1. Ge–Si bond-breaking reaction of water with GeH2(SiH3)-SiH3 (a cluster mimicking SiGe) promoted by aqueous ethane-1,2-diamine, direct mechanism with no adduct intermediate, 3 additional explicit waters, etchant concentration 1 mol/L: B3LYP-D4/C-PCM (remark: this method missed its lab check; rough, as its top isn't a saddle; ωB97M-V's barriers for Ge and SiGe are far above those from measured etch rates) Gibbs energy change at 25 °C on going from the structure at the foot of the ωB97M-V barrier to the one at its top 151.6 kJ/mol
2. Si–O bond-breaking reaction of the SiO2 model cluster Si(OSiH3)3-OH with AcOH in water, with 3 extra explicit water molecules and 1 M etchant, via an associative route: B3LYP-D4/C-PCM (remark: this method missed its lab check) Gibbs energy change at 25 °C on going from the structure at the foot of the ωB97M-V barrier to the one at its top 66.3 kJ/mol
3. combined attack of HF and H3O⁺ on a Si(CH3)(NH2)2-NHSiH3 cluster representing SiCN with Si–N bond rupture in aqueous medium, reactants plus 3 explicit H2O, preformed etchant complex conc. 1 M, associative mechanism: B3LYP-D4/C-PCM (remark: this method missed its lab check; probably overstates the barrier, as another protonated group would leave first; another path, with a much lower barrier, may be taken instead; ωB97M-V's Si-N barriers are far below those from measured etch rates) Gibbs energy change at 25 °C on going from the structure at the foot of the ωB97M-V barrier to the one at its top 45.3 kJ/mol
4. aqueous cleavage of the Si-N bond of Si(NH2)-NH at a corner of the cage Si4(NH)6, whose other corners bear H (a cluster model of silicon nitride) by water, 3 additional explicit water molecules, pure water, associative mechanism: B3LYP-D4/C-PCM (remark: this method missed its lab check; ωB97M-V's Si-N barriers are far below those from measured etch rates) Gibbs energy change at 25 °C on going from the structure at the foot of the ωB97M-V barrier to the one at its top 67.6 kJ/mol
5. the aqueous cleavage of the Si-Ge bond of Si(OSiH3)3-GeH3 (a cluster model of SiGe under its native oxide) by OH⁻, 3 further explicit waters, etchant at 1 mol/L, associative path: B3LYP-D4/C-PCM (remark: this method missed its lab check; ωB97M-V's barriers for Ge and SiGe are far above those from measured etch rates) Gibbs energy change at 25 °C on going from the structure at the foot of the ωB97M-V barrier to the one at its top 58.7 kJ/mol
6. Ge–Ge bond scission in the Ge model cluster GeH2F–GeH3 by F⁻(aq), direct mechanism with no adduct intermediate, 3 additional explicit waters, etchant concentration 1 mol/L: B3LYP-D4/C-PCM (remark: this method missed its lab check; ωB97M-V's barriers for Ge and SiGe are far above those from measured etch rates) Gibbs energy change at 25 °C on going from the structure at the foot of the ωB97M-V barrier to the one at its top 143.3 kJ/mol
7. the aqueous cleavage of the Si-O bond of SiF2-O in the ring SiF2O(SiH2O)4 (a cluster model of SiO2) by H3PO4, 3 further explicit waters, etchant at 1 mol/L, associative path: B3LYP-D4/C-PCM (remark: this method missed its lab check) Gibbs energy change at 25 °C on going from the structure at the foot of the ωB97M-V barrier to the one at its top 43.2 kJ/mol
8. Si-Si bond breaking by aqueous HF in the presence of acetic acid for silicon modeled as a SiH(SiH3)2-SiH3 cluster, reactants plus 3 explicit H2O, preformed etchant complex conc. 1 M, associative mechanism: B3LYP-D4/C-PCM (remark: this method missed its lab check) Gibbs energy change at 25 °C on going from the structure at the foot of the ωB97M-V barrier to the one at its top 140.7 kJ/mol
9. splitting of the silicon model compound SiH2(OH)-SiF3 at the Si-Si bond by the F⁻ anion in water, with 3 extra explicit water molecules and 1 M etchant, via an associative route: B3LYP-D4/C-PCM (remark: this method missed its lab check) Gibbs energy change at 25 °C on going from the structure at the foot of the ωB97M-V barrier to the one at its top 34.0 kJ/mol
10. aqueous cleavage of the B-O bond of [B(OH)3-OSiH3]⁻ (a cluster model of borosilicate glass) by water (helped by H3PO4), with 3 extra water molecules treated explicitly, 1 mol L⁻¹ etchant, via a dissociative pathway: B3LYP-D4/C-PCM (remark: this method missed its lab check) Gibbs energy change at 25 °C on going from the structure at the foot of the ωB97M-V barrier to the one at its top 44.3 kJ/mol
11. Ge-Ge bond oxidation by aqueous H2O2 in wet etching of germanium (modeled as a GeH(GeH3)2-GeH3 cluster), 3 extra explicit waters, c(etchant) = 1 mol/L, oxidation in one step: B3LYP-D4/C-PCM (remark: this method missed its lab check; B3LYP-D4 and ωB97M-V disagree, so the saddle may be misplaced; ωB97M-V's barriers for Ge and SiGe are far above those from measured etch rates) Gibbs energy change at 25 °C on going from the structure at the foot of the ωB97M-V barrier to the one at its top 143.1 kJ/mol
12. OH⁻ attack in water that cleaves the Ge–O bond of Ge(OH)3-OSiH3 (a molecular model of SiGe oxide), with 3 extra explicit water molecules and 1 M etchant, via an associative route: B3LYP-D4/C-PCM (remark: this method missed its lab check) Gibbs energy change at 25 °C on going from the structure at the foot of the ωB97M-V barrier to the one at its top 23.9 kJ/mol
13. Si–N bond cleavage by HF at Si(NH2)2-NH in the Si(NH2)2NH(SiH2NH)3 ring (silicon nitride cluster model) in aqueous solution, with 3 extra explicit water molecules and 1 M etchant, via an associative route: B3LYP-D4/C-PCM (remark: this method missed its lab check; probably overstates the barrier, as another protonated group would leave first; ωB97M-V's Si-N barriers are far below those from measured etch rates) Gibbs energy change at 25 °C on going from the structure at the foot of the ωB97M-V barrier to the one at its top 53.8 kJ/mol
14. the aqueous cleavage of the Ge-H bond of GeH(GeH3)2-H (a cluster model of germanium) by F⁻, 6 further explicit waters, etchant at 1 mol/L, direct path with no adduct: B3LYP-D4/C-PCM (remark: this method missed its lab check; ωB97M-V's barriers for Ge and SiGe are far above those from measured etch rates) Gibbs energy change at 25 °C on going from the structure at the foot of the ωB97M-V barrier to the one at its top 161.6 kJ/mol
15. the aqueous oxidation of the Ge-Si bond of Ge(GeH3)2(OH)-SiH3 (a cluster model of SiGe) by HO2⁻, 3 further explicit waters, etchant at 1 mol/L, multistep oxidation: B3LYP-D4/C-PCM (remark: this method missed its lab check; a lower path may exist; ωB97M-V's barriers for Ge and SiGe are far above those from measured etch rates) Gibbs energy change at 25 °C on going from the structure at the foot of the ωB97M-V barrier to the one at its top 30.2 kJ/mol
16. aqueous Y-O scission with OH⁻ as the etching species (Y(OH)2(H2O)-OY(OH)2(H2O) cluster for Y2O3), hydrolysis in 1 M etchant with 3 extra explicit solvent waters: B3LYP-D4/C-PCM (remark: this method missed its lab check; the metal has fewer neighbors than in many solids, so may react far more easily than its film; the metal may hold too few waters; ωB97M-V's barriers on metals are below measured ones; forms with a further bridge, which can be much lower, were left out) Gibbs energy change at 25 °C on going from the structure at the foot of the ωB97M-V barrier to the one at its top 28.0 kJ/mol